DFT results

Formula	Case	Theory	Remark	Free carriers per dopant in the host bands
monoclinic β-Ga2O3 (C2/m) with 1.67% of the Ga atoms replaced by Bi (6.3×10²⁰ cm⁻³)	periodic neutral impurity centers, 6 O in the first coordination shell, pristine r2SCAN lattice vectors, non-SOC calculation	r2SCAN	not checked against measurements; one dopant per cell can't show mixed charge states	0.00
In2O3 (cubic, Ia-3) with a substitutional Se content of 9.5×10²⁰/cm³ (2.08% of O lattice sites)	periodically doped with neutral impurities, r2SCAN cell parameters from before doping, excluding SOC	TASK on r2SCAN geometries	not checked against measurements	0.00
SiGe (F-43m) with Pb on 1.56% of the Si sites (3.7×10²⁰ cm⁻³)	ordered alloy, periodic array of neutral dopants, at the undoped r2SCAN lattice, no spin-orbit coupling	LAK on r2SCAN geometries	not checked against measurements	0.00
R3m InGaZnO4 with 11.1% of the In atoms replaced by Sc (1.4×10²¹ cm⁻³)	host crystal with unmixed Ga and Zn layers at its undoped r2SCAN lattice constants, regularly spaced neutral dopants, without spin-orbit effects	r2SCAN	not checked against measurements	0.00
R3m InGaZnO4 with 11.1% of the Zn atoms replaced by Pb (1.4×10²¹ cm⁻³)	host crystal with unmixed Ga and Zn layers at its undoped r2SCAN lattice constants, regularly spaced neutral dopants, without spin-orbit effects	r2SCAN	not checked against measurements; one dopant per cell can't show mixed charge states	0.00
Sn-doped MgZnO2 (Pmc2₁) with 3.12% of the Mg sites replaced by Sn (6.6×10²⁰ cm⁻³)	ordered alloy, neutral dopants in a periodic supercell, undoped r2SCAN lattice parameters, without SOC	r2SCAN	not checked against measurements; one dopant per cell can't show mixed charge states	0.00
MoS2 (2H polytype, P63/mmc) containing 7.7×10²⁰ Ru atoms per cm³ on 4.17% of its Mo lattice sites	bulk van der Waals crystal, ordered neutral dopants, lattice fixed at undoped-host r2SCAN+rVV10 values, mm2 (C2v) site, without spin-orbit coupling	LAK on r2SCAN+rVV10 geometries	not checked against measurements; another form is close in energy, and other methods may prefer it; one dopant per cell can't show mixed charge states	0.00
MgZnO2, Pmc2₁ phase, with 12.5% of Zn replaced by Zr (2.6 × 10^21 cm^-3)	ordered alloy, neutral dopants in a periodic supercell, undoped r2SCAN lattice parameters, without SOC	r2SCAN	not checked against measurements; the host is distorted throughout the cell; one dopant per cell can't show mixed charge states	0.00